Simulation summary

Compound	Symmetry	Case	Theory	Remark	Result
SiH3Cl* → SiH2Cl* + H* on the Si-terminated NiSi2(111) surface with 1.7 PF3/nm² preadsorbed	-	supercell area of 1.15 nm²	harmonic transition-state theory on rev-vdW-DF2	this method missed its lab check on clean surfaces' barriers; an adsorbed state may be short-lived	lg(k_rev/s⁻¹) at 300 °C, site-normalised, unit coverages 0.0
amorphous InGaZnO4 with 6.9 OH per nm²	-	C atom (in C5H8InO3; bonded to H and 2 C) of the adsorbed product of the step O-In(acac)2* + H2O → O-In(OH)(acac)* + Hacac (earlier: In(acac)3 binds at O-H and loses acac as Hacac), coverage 0.86 per nm²	r2SCAN on r2SCAN+rVV10 geometries	one small patch, and a learned potential made the glass; the surface is metastable, as it has a lower form; the product may have lower forms	Bader atomic charge q(C) in the electronic ground state 0.12 e
the Σ37 (610)[001] symmetric tilt grain boundary in fcc Au	-	-	r2SCAN + Landauer transport	this method missed its lab check; a lower structure may exist	resistance–area product (RA) 0.183 fΩ m²; average reflection probability R 13.8 %; area-normalized Landauer conductance 0.7556 ×10¹⁵ S/m²
monoclinic ZrO2	P21/c	chromium incorporated on the zirconium sublattice, charge +1, spin 1/2, about C1 symmetry, nucleus: Zr with 7 O at 2.03 to 2.30 Å, 3.13 Å from the atom with the most spin	HSE06	hardly checked against measurements for such a metal; the isotropic part lacks core polarization	Zr-91 spin-dipolar hyperfine constant A_dip (A∥ = A_iso + 2A_dip) -1.98 MHz
m-HfO2	-	barium incorporated on the hafnium sublattice adjacent to zirconium incorporated on the hafnium sublattice, charge -1, spin 1/2, about C1 symmetry, nucleus: Ba with 8 O at 2.38 to 3.28 Å, part of the defect, 4.43 Å from the atom with the most spin	HSE06	this charge is never the stable one; the isotropic part lacks core polarization	principal ¹³⁷Ba hyperfine value (smallest in size) 59.8 MHz; principal ¹³⁷Ba hyperfine value (middle in size) 60.2 MHz; principal ¹³⁷Ba hyperfine value (largest in size) 145 MHz
an O vacancy near the interface of HfO2/SiO2 on Si0.75Ge0.25(001) strained to Si	-	2.6 Å into the amorphous SiO2 from interface 1, the upper (001) face of Si0.75Ge0.25 against SiO2, total charge 0, reaction: among the atoms of Si-Si + H2O, a step that breaks Si-H and O-H and forms Si-H and O-H	HSE06	one path at one site in one model; a more direct path may be much lower; not checked against measurements	transition-state energy relative to the isolated neutral site and gas-phase H2O 0.31 eV
diamond cubic Si	Fd-3m	In on Si's site next to interstitial Cr, charge +1, spin 2, about Cs symmetry, nucleus: Cr with 9 Si at 2.52 to 2.85 Å and 1 In at 2.61 Å, part of the defect and with the most spin	HSE06	transition-metal guests' couplings missed their lab check; the orbital term is left out, and may be large	Fermi contact hyperfine coupling of ⁵³Cr 17.7 MHz; ⁵³Cr dipolar hyperfine coupling A_dip (A∥ = A_iso + 2A_dip) -2.71 MHz
SiH2Cl2 adsorbed on Si-terminated MnP-type RhSi(011) (axes b < a < c) precovered with 10.1 F per nm²	-	1.58 nm² cell	optB88-vdW//rev-vdW-DF2	the same calculation in rev-vdW-DF2 missed its lab check on clean surfaces; the surface itself rearranges; the layer rearranges into a lower form than its reference; an adsorbed state may be short-lived; the layer has a lower arrangement that the search missed; may include a further rebuilding of the surface	ΔΔE_ads vs. clean surface (positive = weaker binding) 0.00 eV
gaseous Sb(NEtMe)2(OH)	-	name: bis(ethylmethylamido)(hydroxo)antimony	ωB97M-V without VV10//ωB97X-D3(BJ)	-	net dipole moment 1.88 D
(2×1) Si0.5Ge0.5(100) with one chlorine atom chemisorbed on each atom of the surface dimers	-	etch step (*Ge)(*Si)SiCl2 + HCl(g) → (*Ge)SiCl3 + *SiH (HCl breaking the Si-Si back bond; once the site has reacted with 1 HCl), cell area 1.22 nm²	r2SCAN+rVV10	includes the strain of a crowded layer; its k-points omit Γ, so the gap may be too wide; one random arrangement of the alloy	HOMO level of the slab before the etch step (E_vac = 0) -6.30 eV; vacuum-referenced lowest unoccupied eigenvalue of the slab prior to the step -4.77 eV
C_S + C_S defect pair, side by side in one S plane, in free-standing 1L 2H-WS2	-	-	HSE06	not checked against measurements	formation energy when neutral (from graphite and α-S) 7.87 eV
bare TiC(100)	-	ordered monolayer of the carboxylic acid C5H10O2 (R-COOH → RCOO* + ½ H2, R = butyl), 5.36 molecules per nm², 1 per cell	r2SCAN+rVV10 on rev-vdW-DF2 geometries	not checked against measurements	SAM formation energy per molecule vs the unfunctionalized surface and gas-phase precursor (negative if exothermic) -1.27 eV; substrate work function before coating 4.54 eV
amorphous ternary oxide containing indium and zinc in a mole ratio of 1 to 3	-	In atom (with a share of the trapped electrons; neighbours O at 2.12, 2.17, 2.27 and 2.31 Å; nearest metal Zn at 2.85 Å; 1.68 Å from the defect) at an O vacancy (charge 0; the missing O was bonded to 1 In and 3 Zn; nearest metals In at 1.7 Å, Zn at 1.8 Å, Zn at 2.1 Å, Zn at 2.5 Å and In at 3.3 Å)	r²SCAN	a learned potential made the glass; it may ionize in a larger cell	additional s electron count in the atom's sphere compared with its defect-free value 0.13
formation of [Ir(C3H2O4)(H2O)4]⁺ from [Ir(H2O)6]³⁺ and C3H2O4²⁻ in aqueous solution with release of 2 H2O	-	ligand, in any protonation state: malonate	ωB97M-V/SMD//B3LYP-D4 with 12 explicit outer waters plus a DLPNO-CCSD(T) correction found without them	the same calculation in ωB97M-V/SMD missed its lab check; the method's mean absolute error on like measurements is 2.3 log units	binding constant expressed as log10 K at 25 °C 17.5
2H-MoTe2 (P63/mmc) with O on 6.25% of the Te sites (1.6×10²¹ cm⁻³)	-	bulk layered crystal, periodic array of neutral dopants, at the undoped r2SCAN+rVV10 lattice, no spin-orbit coupling	HSE06 on r2SCAN+rVV10 geometries	not checked against measurements	computed average energy of the dopant-induced band in the gap above Ev 0.92 eV; computed lower edge of the in-gap impurity band relative to the VBM 0.50 eV; computed energy above the VBM of the top of the impurity band in the bandgap 1.05 eV; electron occupancy of the impurity band in the bandgap 0.0 %; O character of the in-gap impurity band 0.0 %; contribution from the neighbours of O to the impurity band in the band gap 78 %
reaction Co(tmeda)Cl2* → CoCl2* + tmeda* on Si-terminated CoSi2(111) precovered with 2.7 N(CH3)2 per nm²	-	1.49 nm² cell, tmeda: tetramethylethylenediamine	rev-vdW-DF2	this method missed its lab check on clean surfaces' barriers; DFT didn't follow the whole path; further bonds break past the saddle	ETS − E(gas-phase reactant) -1.00 eV
bare AlN(10-10) surface	-	C atom (bonded to O and Mo; C-O 1.14 Å, C-Mo 2.06 Å; one of 2 alike) of intact adsorbed Mo(CO)6, at a coverage of 1.08/nm²	PBEsol ΔSCF on r2SCAN+rVV10 geometries	its lab check passed, but had no case like this; a bond of the surface opens	EB(C 1s) (adsorbate-free surface E_vac = 0, calibrated to one experimental line) 290.70 eV
Ir(100) slab, initially bare, with S surface coverage of 3.4 atoms per square nanometre	-	1.18 nm² supercell	rev-vdW-DF2//r2SCAN+rVV10	r2SCAN+rVV10 missed its lab check on level shifts	E_vac − EF 5.39 eV; Δφ vs. the unmodified surface -0.41 eV
cyclo[C(CH3)(SiI3)CHCHCHCH]* dissociating to (MeCp)* + SiI3* on the silicon-terminated HfSi(210) surface (axes b < c < a)	-	-	RPBE//rev-vdW-DF2	it probably has a faster way to split; further bonds break past the saddle	ETS − E(gas-phase reactant) 0.16 eV
polar orthorhombic Hf0.5Zr0.5O2 (No. 29) with 3.12% of the anions replaced by N and 1.56% of the O sites vacant to balance charge	-	(111)-oriented film, ε = -2% (biaxial), one Hf16Zr16O61N2 special quasirandom structure, monodomain, x1 along the long cell axis, x3 along P referenced to fluorite	r2SCAN+rVV10	not checked against measurements	33 component of the piezoelectric stress tensor e -1.51 C m⁻²; 31 component of the piezoelectric stress tensor e -0.95 C m⁻²; 32 component of the piezoelectric stress tensor e -1.57 C m⁻²; 15 component of the piezoelectric stress tensor e -0.07 C m⁻²; 24 component of the piezoelectric stress tensor e 0.74 C m⁻²
diamond(100)(2×1) with a single H on every dimer atom	-	etch step (*C)2(*CH)CH + H2O(g) → (*C)2(*CH)C(OH) + H2(g) (H2O replacing H), cell area 1.01 nm²	r2SCAN+rVV10	-	C-O distance at the transition state (a bond that the reaction forms) 2.56 Å; H-H distance at the transition state (a bond that the reaction forms) 1.33 Å; scissile O–H bond length in the transition structure 1.02 Å; scissile C–H bond length in the transition structure 3.45 Å
amorphous In-Ga-Zn oxide (In:Ga:Zn = 3:2:1)	-	Ga atom (bonded to 4 O; to 5 O without the defect; 3.28 Å from the defect) at interstitial H (charge -1; as a hydroxyl; nearest metals Zn at 2.2 Å, Zn at 2.4 Å, Zn at 2.5 Å, In at 3.0 Å and In at 3.1 Å)	r²SCAN	not checked against measurements; a learned potential made the glass; the structure isn't a minimum in HSE06; it may ionize in a larger cell; metals trap two of the electrons, and in HSE06 such forms are almost never as stable as charge +1; without the cell's charged background, about 0.2 eV higher per unit of positive charge; with the core hole its sign may differ	initial-state ΔBE(Ga 1s) vs. the Ga mean in the defect-free film 0.01 eV; initial-state Ga 1s core-level binding energy shift relative to the same atom in the defect-free structure -0.03 eV
β-ZrF4 (100) surface	-	ligand transfer F* + CH3OH → OCH3* + HF, which hands OCH3 to a top Zr atom (originally bonded to 6 F), 1.54 nm² supercell	r2SCAN+rVV10	-	zero-point vibrational energy correction to the adsorption energy before reaction 0.1 eV; ZPE(separated products) − ZPE(separated reactants) -0.05 eV
3-atom Al cluster on the β-Si3N4(10-10) surface terminated by 4.5 NH2 and 4.5 NH per nm²	-	unreacted adsorbed state	PBEsol	the same calculation in r2SCAN+rVV10 missed its lab check; an atom lies within the surface; the flat form isn't level	energy of the non-flat (heaped or upright) geometry referenced to the flat-lying geometry 0.09 eV
amorphous ternary oxide containing indium and gallium in a mole ratio of 1 to 1	-	O atom (of a hydroxyl; neighbours Ga at 1.89 Å (which has 4 O), In at 2.16 Å (5 O), In at 2.61 Å (6 O); H at 1.040 Å; 1.04 Å from the defect) at interstitial H (charge +1; as a hydroxyl; nearest metals Ga at 2.4 Å, Ga at 2.7 Å, In at 2.8 Å, In at 2.8 Å and In at 2.8 Å), 1 eV broadening, energies calibrated against the measured ZnO peak	r2SCAN with half a core hole	such values missed their lab check; a learned potential made the glass	oxygen K-edge XAS onset (0.25 Mb cross-section threshold) 533.33 eV; E_centroid (O K-edge XAS, 528–548 eV) 540.39 eV; E_peak (O K-edge XAS, peak 1 of 2) 534.5 eV; O K-edge XAS peak position (peak 2 of 2) 542.5 eV
amorphous Ga-Zn oxide (Ga:Zn = 2:1)	-	O atom (bonded to 3 Ga; 2.71 Å from the defect) at an O vacancy holding one H (charge +1; as H on metal; the missing O was bonded to 2 Ga and 1 Zn; nearest metals Ga at 2.1 Å, Zn at 2.4 Å, Ga at 2.5 Å, Ga at 2.6 Å and Zn at 3.2 Å)	LAK on r2SCAN geometries	such values missed their lab check; a learned potential made the glass	¹⁷O C_Q 4.98 MHz
Si(110)/SiO2/HfO2 stack	-	Si atom (bonded to 3 O at 1.71 Å and 1 Hf at 3.13 Å; 1.3 Å from the defect's centre; 1.6 Å into the amorphous SiO2 from the Si/SiO2 interface at the channel's upper face) at an O vacancy (charge 0; 2.2 Å into the amorphous SiO2 from the SiO2/HfO2 interface nearest the channel's upper face) in a stack	HSE06	one small model of the interface	IAO partial charge on Si in the ground state 0.98 e
Cr(C2H8NO)(OH)(H2O)4³⁺ (aq)	-	octahedral, quartet, ligand bound by 1 alcohol OH, protonated at amine N and coordinated alcohol O; ligand, in any protonation state: ethanolamine	B3LYP-D4/C-PCM with 12 explicit outer waters	-	mean Cr–OH bond length to the ligand's alcohol group 2.004 Å; ⟨r(Cr–OOH)⟩ 1.910 Å; average Cr–O distance to the coordinated water molecules 2.022 Å; number of hydrogen bonds accepted from the solute by outer-shell water molecules 10; count of accepted hydrogen bonds from outer-sphere water 1
(Dy, F) co-doped anatase TiO2 (1 Dy_Ti + 1 F_O in 16 f.u.)	-	lowest-energy config. found, stress = 0, SG Pm, ideal anatase axes a ≤ b	PBEsol	not checked against measurements; functionals give different space groups; the cell is polar, so this may be a frozen ferroelectric's response; includes local shifts around the defects	ionic dipole moment per unit volume from formal charges 2.3 μC/cm2
Si vacancy with added 2 H near the interface of Si2N2O on Si(001)	-	Si side of interface 1, d = 3.5 Å	HSE06	one site in one model; includes a wider rearrangement of the stack; a broken-symmetry spin state; not checked against measurements	binding energy vs. 2 free H atoms (bound if > 0), Fermi energy at the conduction-band minimum of Si 6.56 eV
bilayer of BiTeI (Te-Bi-I from the bottom) in AbC AbC stacking	-	registry given bottom first, anions in caps	HSE06 on r2SCAN+rVV10 geometries	not checked against measurements	highest valence-band energy minus the top-side vacuum energy, at 0.24 of the way from the Γ point to the K point -6.371 eV; fraction of the VBM state localized on layer 1 from the bottom 6 %; fraction of the VBM state localized on layer 2 from the bottom 94 %; zone-center conduction-band minimum (CBM) measured from the upper-surface vacuum level -4.718 eV; projected weight of the lowest-energy conduction band state on layer 1 from the bottom 91 %; projected weight of the lowest-energy conduction band state on layer 2 from the bottom 9 %
wurtzite-structured AlN(0001) thin film with ruthenium (0001) top and bottom electrodes shorted together	-	8 cation planes thick, hcp Ru strained to fit the film, abrupt single-domain model, with 1/3 N added for each outermost cation at its top interface, polarized away from the top interface, planes counted from the interface that the polarization points away from	r2SCAN+rVV10	not checked against measurements	polar cation–anion offset (out of plane, cation plane no. 1) 0.56 Å; polar cation–anion offset (out of plane, cation plane no. 2) 0.60 Å; polar cation–anion offset (out of plane, cation plane no. 3) 0.60 Å; polar cation–anion offset (out of plane, cation plane no. 4) 0.60 Å; polar cation–anion offset (out of plane, cation plane no. 5) 0.60 Å; polar cation–anion offset (out of plane, cation plane no. 6) 0.60 Å